DFT results

compound, space group, case, functional, remark, result, observed
Pt17Ge9, Cm, "neutral Pt vacancy defect, Pt-rich", r²SCAN, -, formation energy E_f 0.22 eV, -
CeFeGe2, P-1, "neutral Fe vacancy, Fe-rich", r²SCAN, -, formation energy E_f 0.11 eV, -
Na2MgHfTe4, P2/m, -, r2SCAN+rVV10, -, modulus of rigidity (G) 22 GPa; elastic modulus 56 GPa, -
VSeS, Imma, (112) surface, r²SCAN, perhaps lowered by a distortion, γ_surf 0.29 J/m2, -
Zr3Os2Hg2, P4/mmm, (001) surface, the study of adsorption in HSE06 (starting from r2SCAN's structures), -, HSE06 ΔE_ads(H) 0.56 eV, -
La6TcO12, R-3, -, r²SCAN, -, enthalpy of formation -3.28 eV per atom, -
TlLu7Ge4O20, P1, -, r²SCAN, -, calculated VBM–CBM gap 2.71 eV, -
RbSc15O4, P63/mmc, -, r²SCAN, -, ρ_calc 3.43 g/cm^3; decomposition energy ΔEd (compound minus competing phases) 68 meV per atom; atomization energy per atom 4.84 eV per atom; total density of states (TDOS) at EF 0.51 per eV per atom, -
BaZrSb2, I-42d, -, HSE06+D3, -, volume 34.7 Å3/atom, -
Zr3Ta2N4(10-13) slab, P63/mmc, -, r²SCAN, -, γ_surf 2.26 J/m2, -
Pt2GeAsSe2(001) slab, P21, -, the study of adsorption in HSE06 (starting from r2SCAN's structures), -, HSE06 ΔE_ads(H) -0.30 eV; HSE06 ΔE_ads(S) 0.91 eV; hydrogen adsorption energy minus sulfur adsorption energy with the HSE06 hybrid functional -1.21 eV, -
Zn(NH2)F, I212121, -, HSE06, -, calculated direct gap Eg^dir 5.52 eV, -
niobium monoselenide, P-43m, -, r²SCAN, -, modulus of rigidity (G) 34 GPa; elastic modulus 89 GPa, -
TlAgCd2S4, P2221, -, r2SCAN+rVV10, -, net magnetic moment μ 0.00 μ_B/atom, -
Mg2Cd3TeS4, I-4m2, -, an optimally tuned hybrid (PBE-based), -, tuned short-range Hartree–Fock exchange fraction 35.0 %; Wannier function spread (tuning orbital) 3.41 Å², -
TeSe3O, P1, -, derived from a search for surface states (r2SCAN+rVV10), a learned potential puts a cut that couldn't be used 0.14 J/m² lower, "semi-local surface gap normalised to the bulk value, Eg,surf/Eg,bulk 58 %", -
LiBi3O3SICl(100) slab, P21/m, -, r2SCAN+rVV10, -, γ_surf 0.56 J/m2, -
SrTh13RuS13, P4/mmm, -, r²SCAN, -, ρ_calc 9.06 g/cm^3; decomposition energy ΔEd (compound minus competing phases) 24 meV per atom; atomization energy per atom 6.36 eV per atom; total density of states (TDOS) at EF 0.64 per eV per atom, -
Ba2SrB2N4, Fd-3m, (110) surface, r²SCAN, may be polar, γ_surf 0.99 J/m2, -
Mg8Ni7ZnBi8, F-43m, -, r2SCAN+rVV10, -, modulus of rigidity (G) 38 GPa; elastic modulus 98 GPa, -
KLaTa2O7, P4122, (100) surface, PBEsol, -, γ_surf 1.08 J/m2, -
CsRbP2S6, Pmmn, -, HSE06, -, calculated direct gap Eg^dir 2.93 eV; calculated E_gap with SO coupling 2.92 eV, -
tetrapalladium sulfide, C2/m, -, r²SCAN, -, ρ_calc 9.57 g/cm^3; atomization energy per atom 4.03 eV per atom; total density of states (TDOS) at EF 0.597 per eV per atom, "Pd4S (P-421c): density 10.27 g/cm³ (single crystal, 298 K)"
Fe14Pd44BeB, Pm, -, r²SCAN, -, calculated VBM–CBM gap 0.00 eV, -